Relaxed structures from a DFT study of Cl on C's site at the C core of the basal 90° Shockley partial in SiC (P63mc)

They can include metastable forms and reference structures, such as a clean host or a free molecule. Learned potentials proposed many of the starting structures, and made any amorphous part.

The host after the guest has left (448 C and 448 Si atoms), relaxed in r2SCAN:
896
Lattice="19.5527 -20.1928 -1.5565 17.7566 20.1928 1.5522 0 0 12.3107" pbc="T T T"
Si 8.779 -2.401 -0.159
C 8.87 -5.504 -0.055
Si 10.6 -4.822 -0.053
C 10.543 -2.937 -0.082
C 17.588 -17.965 0.003
Si 19.381 -17.345 0.013
C 19.463 -15.451 0.006
Si 15.945 -14.793 -0.001
Si 21.252 -14.828 0.007
C 15.973 -12.902 -0.006
C 21.288 -12.925 -0.002
Si 14.208 -12.27 -0.01
Si 19.516 -12.289 -0.004
Si 24.859 -12.317 -0.014
C 14.203 -10.395 -0.016
C 19.521 -10.396 -0.01
C 24.868 -10.403 -0.011
Si 12.427 -9.782 -0.017
Si 17.742 -9.762 -0.013
Si 23.086 -9.759 -0.01
Si 28.434 -9.761 -0.016
C 12.404 -7.904 -0.026
C 17.717 -7.869 -0.019
C 23.075 -7.847 -0.013
C 28.442 -7.832 -0.009
Si 8.878 -7.355 -0.03
Si 14.161 -7.266 -0.026
Si 19.486 -7.239 -0.017
Si 24.857 -7.2 -0.01
Si 30.234 -7.204 -0.015
C 14.109 -5.383 -0.034
C 19.43 -5.349 -0.021
C 24.827 -5.287 -0.007
C 30.26 -5.287 -0.018
Si 5.389 -4.855 0.009
Si 15.856 -4.736 -0.029
Si 21.196 -4.707 -0.019
Si 32.081 -4.688 -0.004
Si 26.617 -4.619 0.03
C 5.461 -2.984 0.036
C 15.74 -2.843 -0.034
C 21.079 -2.811 -0.024
C 32.165 -2.782 -0.006
Si 13.944 -2.23 -0.046
Si 19.257 -2.196 -0.025
Si 24.64 -2.117 0.006
Si 30.377 -2.106 -0.023
C 19.051 -0.311 -0.024
C 36.02 -0.304 0.012
Si 0.512 0.319 0.037
C 26.563 -2.684 0.09
Si 3.78 -2.258 0.051
C 4.052 -0.362 0.128
Si 5.921 0.205 0.247
Si 27.174 0.535 0.369
Si 9.114 0.2 1.207
C 8.012 -3.072 1.412
C 10.979 -0.392 1.428
Si 25.081 0.531 1.397
C 8.938 2.097 1.436
C 16.813 -15.431 1.539
Si 23.931 -14.86 1.54
Si 18.592 -14.809 1.542
C 13.329 -12.879 1.53
C 18.627 -12.912 1.535
C 23.961 -12.946 1.53
Si 16.859 -12.278 1.531
Si 22.184 -12.3 1.535
C 11.549 -10.407 1.523
C 16.859 -10.394 1.525
C 22.193 -10.398 1.53
C 27.541 -10.412 1.523
Si 9.772 -9.808 1.524
Si 15.082 -9.768 1.522
Si 20.409 -9.763 1.528
Si 25.761 -9.758 1.527
C 9.759 -7.943 1.513
C 15.055 -7.882 1.512
C 20.389 -7.862 1.523
C 25.761 -7.835 1.529
Si 11.514 -7.302 1.509
Si 16.818 -7.25 1.516
Si 22.165 -7.227 1.525
Si 27.548 -7.189 1.534
C 6.236 -5.488 1.543
C 11.478 -5.426 1.494
C 16.759 -5.363 1.51
C 22.115 -5.332 1.522
C 27.556 -5.268 1.546
Si 8.001 -4.906 1.48
Si 13.214 -4.762 1.499
Si 18.515 -4.722 1.514
Si 23.889 -4.678 1.528
Si 29.384 -4.655 1.535
C 13.109 -2.869 1.489
C 18.395 -2.829 1.51
C 23.772 -2.783 1.528
C 29.456 -2.758 1.538
Si 11.319 -2.27 1.462
Si 16.585 -2.21 1.506
Si 21.934 -2.176 1.52
Si 33.12 -2.172 1.539
C 16.358 -0.325 1.513
C 21.691 -0.294 1.516
C 33.368 -0.279 1.512
Si 14.52 0.292 1.513
Si 19.892 0.328 1.518
Si 35.17 0.336 1.542
Si 29.931 0.395 1.529
C 14.38 2.185 1.513
C 19.728 2.22 1.523
C 24.916 2.383 1.546
Si 10.738 2.752 1.486
Si 16.154 2.823 1.518
Si 21.473 2.862 1.528
C 10.687 4.658 1.513
C 16.072 4.714 1.526
C 21.4 4.746 1.538
Si 7.069 5.295 1.508
Si 12.472 5.318 1.52
Si 17.842 5.354 1.532
Si 23.151 5.399 1.548
C 7.085 7.221 1.525
C 12.447 7.23 1.53
C 17.801 7.249 1.539
C 23.121 7.277 1.547
C 28.429 7.322 1.543
Si 10.658 7.857 1.531
Si 16.017 7.871 1.538
Si 21.343 7.88 1.544
Si 26.653 7.912 1.549
C 10.66 9.775 1.54
C 16.008 9.766 1.544
C 21.327 9.755 1.546
C 26.644 9.773 1.54
Si 14.231 10.406 1.544
Si 19.556 10.388 1.547
Si 24.867 10.374 1.544
C 24.862 12.24 1.545
C 20.243 -17.984 1.559
C 22.13 -15.472 1.55
C 2.878 -2.883 1.579
Si 6.323 -2.395 1.588
Si 27.662 -2.093 1.608
C 1.344 -0.322 1.584
Si 3.148 0.294 1.616
C 3.365 2.185 1.583
C 30.089 2.289 1.563
Si 5.198 2.783 1.575
Si 31.865 2.895 1.553
Si 26.668 2.989 1.601
C 5.261 4.685 1.552
C 26.67 4.844 1.573
C 31.926 4.782 1.55
Si 28.431 5.458 1.55
C 14.251 12.311 1.55
C 19.564 12.277 1.554
Si 16.039 12.93 1.553
Si 21.337 12.881 1.555
C 16.094 14.824 1.561
C 21.372 14.757 1.565
Si 17.889 15.447 1.566
C 18.005 17.343 1.579
Si 16.258 17.994 1.57
C 28.159 -0.239 1.738
C 6.671 -0.561 1.88
C 8.194 -0.551 2.576
Si 8.768 -2.37 2.928
C 12.408 -7.912 3.044
Si 14.163 -7.272 3.047
C 8.868 -5.492 3.03
C 14.114 -5.393 3.035
Si 10.599 -4.819 3.03
Si 15.857 -4.738 3.045
C 10.545 -2.921 3.018
C 15.742 -2.844 3.04
Si 13.941 -2.239 3.032
Si 19.252 -2.198 3.05
Si 24.681 -2.122 3.038
C 19.036 -0.314 3.044
C 24.412 -0.239 2.993
C 30.826 -0.248 3.021
Si 17.233 0.313 3.041
Si 22.556 0.357 3.035
C 11.648 2.123 3.043
Si 7.931 2.72 2.994
C 7.957 4.64 3.033
C 17.586 -17.964 3.085
Si 19.38 -17.344 3.096
C 19.462 -15.451 3.085
Si 15.955 -14.78 3.077
Si 21.253 -14.829 3.088
C 15.979 -12.894 3.072
C 21.288 -12.925 3.076
Si 14.21 -12.272 3.069
Si 19.516 -12.289 3.074
Si 24.86 -12.318 3.067
C 14.205 -10.397 3.062
C 19.521 -10.396 3.068
C 24.868 -10.404 3.067
Si 12.429 -9.785 3.057
Si 17.741 -9.764 3.064
Si 23.086 -9.76 3.068
Si 28.434 -9.761 3.065
C 17.715 -7.87 3.057
C 23.075 -7.848 3.065
C 28.442 -7.831 3.074
Si 8.877 -7.349 3.052
Si 19.485 -7.241 3.06
Si 24.858 -7.202 3.066
Si 30.234 -7.204 3.077
C 19.427 -5.351 3.055
C 24.83 -5.291 3.065
C 30.262 -5.288 3.087
Si 5.392 -4.84 3.095
Si 21.193 -4.709 3.059
Si 32.088 -4.695 3.082
Si 26.62 -4.622 3.074
C 5.465 -2.966 3.131
C 21.072 -2.816 3.055
C 32.185 -2.8 3.089
C 26.571 -2.689 3.077
Si 3.766 -2.259 3.126
Si 30.415 -2.11 3.076
C 13.635 -0.359 3.061
C 36.006 -0.302 3.097
Si 11.73 0.226 3.073
Si 0.509 0.318 3.127
Si 32.571 0.362 3.064
C 6.065 2.119 3.112
C 17.072 2.206 3.051
C 22.359 2.244 3.069
C 32.718 2.256 3.087
C 27.532 2.376 3.148
Si 2.5 2.824 3.125
Si 13.447 2.783 3.052
Si 18.828 2.842 3.058
Si 24.075 2.926 3.095
Si 34.495 2.871 3.092
Si 29.282 2.999 3.097
C 13.377 4.682 3.059
C 18.745 4.728 3.069
C 24.035 4.797 3.097
C 29.305 4.852 3.086
Si 9.762 5.279 3.053
Si 15.159 5.336 3.066
Si 20.504 5.369 3.076
Si 25.787 5.441 3.106
Si 31.075 5.439 3.087
C 9.762 7.208 3.068
C 15.124 7.24 3.074
C 20.465 7.257 3.081
C 25.772 7.307 3.091
Si 7.982 7.859 3.069
Si 13.336 7.863 3.073
Si 18.685 7.874 3.079
Si 23.996 7.897 3.086
Si 29.313 7.921 3.082
C 13.333 9.769 3.081
C 18.671 9.76 3.084
C 23.982 9.762 3.084
Si 11.555 10.421 3.08
Si 16.899 10.398 3.084
Si 22.208 10.378 3.086
C 11.568 12.345 3.086
C 16.915 12.296 3.091
C 22.208 12.254 3.092
Si 23.981 12.845 3.088
Si 18.695 12.912 3.094
Si 13.366 12.953 3.088
C 18.746 14.802 3.105
C 13.411 14.853 3.093
Si 20.53 15.415 3.108
Si 15.221 15.468 3.099
C 15.33 17.366 3.106
Si 18.906 17.974 3.123
C 3.948 -0.36 3.17
Si 5.73 0.229 3.241
Si 27.88 0.564 3.444
Si 8.306 0.208 4.342
C 8.04 -3.024 4.517
Si 29.975 0.541 4.478
C 8.794 2.077 4.514
C 20.247 -17.981 4.64
C 22.132 -15.472 4.63
C 16.811 -15.433 4.617
Si 23.933 -14.862 4.624
Si 18.591 -14.81 4.622
C 13.326 -12.886 4.609
C 18.626 -12.913 4.614
C 23.961 -12.947 4.61
Si 16.859 -12.278 4.611
Si 22.184 -12.3 4.613
C 11.551 -10.408 4.599
C 16.859 -10.394 4.604
C 22.193 -10.398 4.608
C 27.54 -10.412 4.601
Si 9.773 -9.813 4.599
Si 15.082 -9.768 4.599
Si 20.41 -9.762 4.605
Si 25.762 -9.757 4.605
C 9.763 -7.951 4.586
C 15.055 -7.883 4.59
C 20.39 -7.86 4.6
C 25.76 -7.832 4.607
Si 11.521 -7.318 4.579
Si 16.817 -7.251 4.593
Si 22.168 -7.224 4.602
Si 27.543 -7.179 4.613
C 6.249 -5.476 4.621
C 11.495 -5.452 4.561
C 16.76 -5.365 4.586
C 22.121 -5.326 4.599
C 27.533 -5.244 4.625
Si 8.01 -4.882 4.567
Si 13.235 -4.79 4.578
Si 18.517 -4.724 4.591
Si 23.9 -4.671 4.601
Si 29.338 -4.604 4.612
C 13.165 -2.909 4.572
C 18.399 -2.832 4.587
C 23.806 -2.768 4.591
C 29.338 -2.629 4.609
Si 11.397 -2.358 4.584
Si 16.596 -2.213 4.579
Si 21.945 -2.175 4.588
Si 33.131 -2.173 4.622
C 16.391 -0.328 4.573
C 21.692 -0.295 4.562
C 33.369 -0.281 4.621
Si 14.574 0.29 4.567
Si 19.891 0.326 4.574
Si 35.17 0.337 4.641
Si 25.121 0.384 4.593
C 14.398 2.184 4.577
C 19.725 2.219 4.595
C 24.962 2.282 4.627
C 30.147 2.391 4.626
Si 10.683 2.687 4.572
Si 16.164 2.825 4.588
Si 21.467 2.862 4.604
Si 31.898 2.938 4.626
C 10.659 4.622 4.594
C 5.266 4.68 4.64
C 16.076 4.715 4.601
C 21.398 4.747 4.613
C 26.667 4.831 4.649
C 31.946 4.811 4.625
Si 7.071 5.291 4.599
Si 12.457 5.299 4.598
Si 17.845 5.355 4.608
Si 23.145 5.411 4.624
Si 28.43 5.447 4.633
C 7.086 7.218 4.608
C 12.439 7.219 4.609
C 17.802 7.25 4.616
C 23.117 7.285 4.624
C 28.429 7.316 4.624
Si 10.656 7.857 4.607
Si 16.017 7.871 4.613
Si 21.341 7.884 4.621
Si 26.654 7.911 4.627
C 10.66 9.775 4.616
C 16.008 9.766 4.62
C 21.326 9.759 4.625
C 26.644 9.77 4.617
Si 14.231 10.407 4.619
Si 19.556 10.391 4.624
Si 24.868 10.375 4.623
C 24.863 12.242 4.624
C 14.25 12.313 4.626
C 19.565 12.279 4.632
Si 16.039 12.931 4.63
Si 21.339 12.886 4.633
C 16.093 14.825 4.638
C 21.375 14.765 4.645
Si 17.888 15.448 4.645
C 2.883 -2.872 4.666
Si 6.363 -2.311 4.656
Si 27.38 -2.065 4.673
C 1.361 -0.321 4.682
Si 3.177 0.292 4.726
C 3.378 2.181 4.676
Si 5.21 2.775 4.672
Si 26.673 2.971 4.674
C 18.002 17.347 4.661
Si 16.254 17.994 4.65
C 10.998 -0.529 4.765
C 6.576 -0.413 4.774
C 26.896 -0.234 4.796
C 9.48 -0.565 5.509
Si 8.968 -2.396 5.975
C 15.973 -12.902 6.149
Si 14.209 -12.271 6.146
Si 24.861 -12.317 6.145
C 14.205 -10.397 6.14
C 19.521 -10.395 6.145
C 24.868 -10.403 6.145
Si 12.429 -9.787 6.137
Si 17.741 -9.762 6.142
Si 23.086 -9.759 6.145
Si 28.435 -9.76 6.14
C 12.408 -7.913 6.126
C 17.715 -7.869 6.135
C 23.075 -7.847 6.143
C 28.442 -7.831 6.147
Si 8.881 -7.362 6.123
Si 14.165 -7.276 6.13
Si 19.486 -7.24 6.137
Si 24.857 -7.2 6.145
Si 30.234 -7.204 6.14
C 8.886 -5.514 6.096
C 14.121 -5.399 6.123
C 19.429 -5.35 6.132
C 24.827 -5.287 6.148
C 30.26 -5.287 6.138
Si 10.638 -4.887 6.12
Si 15.867 -4.744 6.126
Si 21.196 -4.707 6.135
C 10.65 -3.055 6.113
C 15.768 -2.853 6.123
C 21.08 -2.812 6.129
C 32.165 -2.782 6.15
Si 13.985 -2.248 6.114
Si 19.259 -2.198 6.125
Si 30.376 -2.106 6.132
C 13.799 -0.359 6.115
C 19.058 -0.313 6.121
C 24.233 -0.263 6.095
C 30.647 -0.215 6.085
Si 12.008 0.236 6.131
Si 17.247 0.313 6.117
Si 22.488 0.348 6.115
Si 32.503 0.373 6.136
C 11.704 2.129 6.094
C 17.076 2.205 6.127
C 22.349 2.243 6.14
Si 7.97 2.717 6.11
Si 13.478 2.803 6.112
Si 18.831 2.84 6.136
Si 24.069 2.93 6.148
C 7.971 4.64 6.134
C 13.391 4.695 6.133
C 18.747 4.728 6.146
Si 9.769 5.287 6.133
Si 15.169 5.343 6.14
C 9.765 7.214 6.145
Si 7.983 7.86 6.149
Si 13.339 7.865 6.147
C 17.588 -17.963 6.16
Si 19.381 -17.343 6.173
C 19.463 -15.449 6.163
Si 15.944 -14.793 6.154
Si 21.252 -14.828 6.166
C 21.288 -12.924 6.154
Si 19.516 -12.288 6.151
Si 5.405 -4.82 6.161
Si 32.081 -4.687 6.151
Si 26.617 -4.619 6.185
C 5.491 -2.93 6.187
C 26.562 -2.684 6.245
Si 3.792 -2.243 6.212
Si 24.639 -2.118 6.16
C 36.025 -0.303 6.178
Si 0.52 0.32 6.212
C 6.119 2.132 6.232
C 32.706 2.258 6.165
C 27.519 2.352 6.226
Si 2.505 2.825 6.211
Si 29.273 2.947 6.179
Si 34.489 2.869 6.174
C 24.032 4.798 6.156
C 29.298 4.82 6.171
Si 20.506 5.369 6.153
Si 25.786 5.439 6.18
Si 31.068 5.427 6.165
C 15.129 7.244 6.15
C 20.466 7.257 6.159
C 25.772 7.305 6.167
Si 18.687 7.876 6.156
Si 23.995 7.896 6.164
Si 29.314 7.922 6.159
C 13.336 9.769 6.155
C 18.672 9.762 6.162
C 23.983 9.761 6.161
Si 11.557 10.418 6.156
Si 16.899 10.4 6.16
Si 22.21 10.382 6.164
C 11.575 12.335 6.164
C 16.916 12.298 6.168
C 22.212 12.26 6.17
Si 18.697 12.915 6.172
Si 23.986 12.853 6.166
Si 13.369 12.951 6.167
C 18.748 14.806 6.183
C 13.417 14.85 6.175
Si 20.533 15.423 6.189
Si 15.224 15.467 6.179
C 15.337 17.365 6.189
Si 18.91 17.977 6.209
C 4.07 -0.353 6.29
Si 5.95 0.237 6.362
Si 27.172 0.535 6.524
Si 9.466 0.186 7.333
C 8.07 -3.048 7.522
Si 8.023 -4.895 7.617
Si 11.404 -2.304 7.637
Si 25.079 0.531 7.552
C 9.004 2.076 7.569
Si 10.784 2.77 7.635
C 20.246 -17.981 7.715
C 22.131 -15.471 7.707
C 16.812 -15.43 7.694
Si 23.933 -14.861 7.7
Si 18.59 -14.807 7.697
C 13.33 -12.88 7.686
C 18.626 -12.911 7.691
C 23.96 -12.947 7.687
Si 16.859 -12.278 7.687
Si 22.184 -12.299 7.69
C 11.552 -10.409 7.68
C 16.859 -10.394 7.681
C 22.193 -10.397 7.685
C 27.542 -10.409 7.679
Si 9.774 -9.814 7.678
Si 15.082 -9.77 7.679
Si 20.409 -9.762 7.683
Si 25.762 -9.757 7.682
C 9.764 -7.952 7.665
C 15.056 -7.885 7.672
C 20.388 -7.862 7.678
C 25.761 -7.833 7.684
Si 11.526 -7.324 7.672
Si 16.819 -7.252 7.674
Si 22.165 -7.227 7.68
Si 27.548 -7.188 7.69
C 6.252 -5.472 7.689
C 11.505 -5.464 7.666
C 16.764 -5.367 7.669
C 22.114 -5.332 7.678
C 27.556 -5.268 7.701
Si 13.236 -4.78 7.661
Si 18.521 -4.725 7.671
Si 23.889 -4.677 7.683
Si 29.384 -4.655 7.691
C 2.894 -2.873 7.739
C 13.169 -2.891 7.657
C 18.408 -2.832 7.667
C 23.772 -2.783 7.683
C 29.455 -2.758 7.693
Si 6.39 -2.363 7.733
Si 16.608 -2.214 7.664
Si 21.933 -2.177 7.675
Si 33.119 -2.172 7.695
C 11.227 -0.411 7.656
C 16.418 -0.327 7.662
C 21.69 -0.295 7.671
C 33.367 -0.279 7.669
Si 14.619 0.297 7.659
Si 19.891 0.327 7.672
Si 35.17 0.338 7.701
Si 29.93 0.395 7.684
C 14.408 2.191 7.655
C 19.727 2.219 7.677
C 30.088 2.289 7.718
C 24.915 2.383 7.701
Si 16.171 2.83 7.666
Si 21.472 2.861 7.683
Si 31.864 2.896 7.708
C 5.27 4.679 7.723
C 10.703 4.67 7.665
C 16.081 4.72 7.678
C 21.4 4.745 7.693
C 26.67 4.844 7.729
C 31.926 4.782 7.705
Si 7.076 5.293 7.68
Si 12.484 5.328 7.675
Si 17.848 5.358 7.685
Si 23.151 5.398 7.703
Si 28.431 5.458 7.705
C 7.087 7.221 7.688
C 12.451 7.236 7.686
C 17.804 7.252 7.693
C 23.121 7.276 7.702
C 28.43 7.322 7.698
Si 10.661 7.861 7.685
Si 16.02 7.875 7.69
Si 21.344 7.882 7.699
Si 26.653 7.911 7.704
C 10.661 9.777 7.694
C 16.009 9.768 7.697
C 21.328 9.759 7.701
C 26.644 9.77 7.694
Si 14.232 10.407 7.696
Si 19.558 10.393 7.702
Si 24.867 10.374 7.699
C 24.864 12.24 7.7
C 14.251 12.313 7.705
C 19.569 12.283 7.709
Si 16.04 12.931 7.708
Si 21.345 12.892 7.71
C 16.095 14.825 7.717
C 21.386 14.775 7.721
Si 17.89 15.449 7.725
C 18.006 17.346 7.743
Si 16.26 17.995 7.731
Si 27.661 -2.093 7.763
C 1.384 -0.319 7.757
Si 3.216 0.293 7.806
C 3.388 2.184 7.758
Si 5.224 2.772 7.762
Si 26.667 2.989 7.756
C 28.158 -0.239 7.893
C 6.833 -0.531 8.013
C 8.434 -0.562 8.672
Si 8.812 -2.4 9.061
C 24.41 -0.24 9.149
C 17.583 -17.963 9.237
Si 19.376 -17.342 9.247
C 19.459 -15.448 9.239
Si 15.954 -14.779 9.232
Si 21.249 -14.826 9.24
C 15.979 -12.894 9.228
C 21.286 -12.923 9.23
Si 14.211 -12.272 9.226
Si 19.514 -12.288 9.229
Si 24.862 -12.318 9.22
C 14.206 -10.398 9.22
C 19.52 -10.395 9.223
C 24.869 -10.403 9.222
Si 12.43 -9.788 9.219
Si 17.741 -9.764 9.22
Si 23.086 -9.759 9.223
Si 28.435 -9.759 9.22
C 12.411 -7.916 9.212
C 17.715 -7.87 9.215
C 23.075 -7.847 9.22
C 28.442 -7.83 9.229
Si 8.881 -7.356 9.199
Si 14.165 -7.271 9.211
Si 19.485 -7.241 9.216
Si 24.857 -7.201 9.222
Si 30.234 -7.204 9.232
C 8.877 -5.503 9.17
C 14.12 -5.391 9.204
C 19.428 -5.351 9.213
C 24.829 -5.291 9.22
C 30.262 -5.287 9.243
Si 5.402 -4.841 9.239
Si 10.612 -4.834 9.183
Si 15.865 -4.739 9.207
Si 21.194 -4.709 9.215
Si 32.087 -4.695 9.237
Si 26.62 -4.621 9.229
C 10.569 -2.951 9.156
C 15.765 -2.848 9.204
C 21.074 -2.817 9.213
C 32.184 -2.8 9.244
C 26.57 -2.689 9.232
Si 13.979 -2.232 9.196
Si 19.257 -2.199 9.21
Si 24.68 -2.122 9.193
Si 30.414 -2.11 9.231
C 13.786 -0.344 9.199
C 19.045 -0.315 9.206
C 30.824 -0.248 9.176
Si 11.982 0.27 9.179
Si 17.248 0.314 9.207
Si 22.553 0.357 9.192
Si 32.568 0.362 9.218
C 11.726 2.164 9.178
C 17.075 2.208 9.209
C 22.357 2.243 9.225
C 32.716 2.257 9.242
Si 8.019 2.682 9.157
Si 13.494 2.815 9.197
Si 18.83 2.843 9.215
Si 34.492 2.872 9.247
C 7.988 4.621 9.194
C 13.403 4.707 9.212
C 18.747 4.73 9.224
C 29.305 4.852 9.241
Si 9.78 5.293 9.206
Si 15.176 5.35 9.219
Si 20.506 5.37 9.231
Si 31.075 5.438 9.243
C 9.767 7.217 9.222
C 15.133 7.25 9.229
C 20.466 7.258 9.236
C 25.773 7.307 9.247
Si 7.985 7.863 9.226
Si 13.344 7.873 9.227
Si 18.687 7.877 9.233
Si 23.996 7.896 9.241
Si 29.314 7.92 9.238
C 13.336 9.776 9.235
C 18.673 9.763 9.239
C 23.983 9.761 9.238
Si 11.556 10.424 9.235
Si 16.9 10.401 9.238
Si 22.21 10.382 9.241
C 11.569 12.347 9.241
C 16.918 12.298 9.246
C 22.213 12.261 9.246
Si 18.698 12.916 9.25
Si 23.987 12.854 9.239
Si 13.366 12.954 9.243
C 13.411 14.854 9.248
C 5.492 -2.963 9.262
Si 3.801 -2.252 9.283
C 36.013 -0.301 9.251
Si 0.52 0.32 9.282
C 6.149 2.106 9.298
C 27.532 2.376 9.303
Si 2.506 2.825 9.285
Si 24.074 2.926 9.25
Si 29.282 3 9.252
C 24.034 4.796 9.253
Si 25.787 5.441 9.262
C 18.752 14.806 9.26
Si 20.537 15.423 9.265
Si 15.221 15.468 9.255
C 15.329 17.367 9.263
Si 18.92 17.978 9.285
C 4.096 -0.36 9.362
Si 5.981 0.209 9.466
Si 27.88 0.564 9.599
Si 9.195 0.191 10.406
C 8.027 -3.079 10.628
C 11.063 -0.384 10.644
Si 29.974 0.541 10.633
C 9.761 -7.946 10.743
Si 11.518 -7.306 10.743
C 11.486 -5.434 10.729
C 16.762 -5.364 10.748
Si 8.006 -4.912 10.705
Si 13.22 -4.763 10.733
C 13.126 -2.871 10.721
C 18.401 -2.831 10.749
C 23.806 -2.768 10.747
Si 11.343 -2.269 10.691
Si 16.599 -2.21 10.745
Si 21.945 -2.174 10.746
C 16.402 -0.324 10.749
C 21.692 -0.295 10.722
Si 14.595 0.301 10.744
Si 19.89 0.327 10.738
Si 25.12 0.384 10.748
C 8.975 2.085 10.663
C 14.407 2.195 10.742
Si 10.77 2.765 10.711
Si 16.17 2.832 10.75
C 10.698 4.668 10.742
Si 7.081 5.283 10.746
C 20.242 -17.981 10.785
C 22.129 -15.469 10.779
C 16.81 -15.433 10.773
Si 23.93 -14.858 10.768
Si 18.59 -14.81 10.777
C 13.326 -12.886 10.765
C 18.626 -12.912 10.77
C 23.96 -12.945 10.761
Si 16.859 -12.278 10.767
Si 22.183 -12.299 10.767
C 11.55 -10.407 10.757
C 16.859 -10.393 10.761
C 22.193 -10.397 10.763
C 27.541 -10.411 10.755
Si 9.773 -9.809 10.756
Si 15.082 -9.767 10.757
Si 20.41 -9.762 10.761
Si 25.762 -9.756 10.76
C 15.056 -7.881 10.751
C 20.391 -7.86 10.756
C 25.76 -7.832 10.762
Si 16.818 -7.25 10.752
Si 22.168 -7.224 10.758
Si 27.543 -7.179 10.768
C 6.24 -5.491 10.771
C 22.122 -5.326 10.755
C 27.533 -5.244 10.78
Si 18.518 -4.723 10.751
Si 23.9 -4.67 10.757
Si 29.338 -4.604 10.767
C 2.89 -2.877 10.81
C 29.337 -2.629 10.765
Si 6.354 -2.387 10.827
Si 33.13 -2.173 10.776
Si 27.379 -2.065 10.828
C 1.383 -0.321 10.824
C 33.367 -0.281 10.773
Si 35.167 0.338 10.79
C 3.39 2.182 10.825
C 19.723 2.219 10.754
C 24.962 2.282 10.782
C 30.147 2.391 10.781
Si 5.232 2.765 10.825
Si 21.466 2.862 10.761
Si 31.897 2.938 10.782
Si 26.673 2.971 10.83
C 5.273 4.675 10.792
C 16.081 4.721 10.759
C 21.397 4.747 10.769
C 26.667 4.831 10.805
C 31.946 4.811 10.781
Si 12.482 5.327 10.752
Si 17.848 5.358 10.764
Si 23.144 5.411 10.779
Si 28.431 5.447 10.789
C 7.089 7.215 10.76
C 12.451 7.236 10.763
C 17.805 7.252 10.771
C 23.117 7.285 10.779
C 28.43 7.316 10.78
Si 10.661 7.862 10.763
Si 16.021 7.876 10.77
Si 21.341 7.884 10.776
Si 26.654 7.911 10.783
C 10.661 9.778 10.772
C 16.009 9.769 10.776
C 21.326 9.759 10.778
C 26.645 9.77 10.773
Si 14.232 10.409 10.775
Si 19.556 10.391 10.78
Si 24.868 10.374 10.776
C 24.864 12.242 10.775
C 14.251 12.315 10.781
C 19.567 12.28 10.787
Si 16.04 12.931 10.785
Si 21.342 12.886 10.788
C 16.094 14.825 10.793
C 21.382 14.766 10.797
Si 17.89 15.449 10.799
C 18.005 17.347 10.814
Si 16.257 17.995 10.804
Si 3.214 0.29 10.87
C 26.895 -0.234 10.951
C 6.768 -0.553 11.133
C 8.353 -0.569 11.828
C 30.647 -0.215 12.24
Si 11.872 0.269 12.228
Si 7.99 2.693 12.238
C 13.704 -0.345 12.261
C 24.234 -0.263 12.251
Si 17.235 0.315 12.29
Si 22.49 0.348 12.272
Si 32.503 0.372 12.291
C 11.695 2.162 12.258
C 17.071 2.207 12.292
C 22.349 2.243 12.296
C 32.705 2.258 12.32
Si 13.474 2.807 12.277
Si 18.829 2.841 12.296
Si 24.07 2.93 12.304
Si 29.274 2.947 12.335
Si 34.489 2.869 12.328
C 7.978 4.626 12.271
C 13.393 4.701 12.291
C 18.746 4.728 12.304
C 24.032 4.799 12.311
C 29.298 4.82 12.327
Si 9.775 5.289 12.283
Si 15.17 5.345 12.298
Si 20.505 5.369 12.309
Si 25.787 5.439 12.336
Si 31.068 5.427 12.321
C 9.766 7.215 12.299
C 15.13 7.246 12.306
C 20.466 7.257 12.314
C 25.772 7.306 12.323
Si 7.984 7.861 12.3
Si 13.342 7.869 12.305
Si 18.686 7.875 12.312
Si 23.996 7.896 12.319
Si 29.313 7.922 12.316
C 13.337 9.772 12.313
C 18.672 9.761 12.317
C 23.983 9.761 12.316
Si 11.557 10.418 12.313
Si 16.899 10.399 12.317
Si 22.208 10.378 12.318
C 11.574 12.335 12.319
C 16.916 12.297 12.324
C 22.209 12.254 12.324
Si 23.982 12.844 12.318
Si 18.696 12.913 12.327
Si 13.369 12.951 12.323
C 13.417 14.85 12.33
C 18.749 14.803 12.336
Si 20.535 15.418 12.34
Si 15.224 15.467 12.333
C 15.336 17.365 12.341
C 6.126 2.107 12.373
C 27.52 2.352 12.382
Si 2.499 2.828 12.351
Si 18.917 17.976 12.356
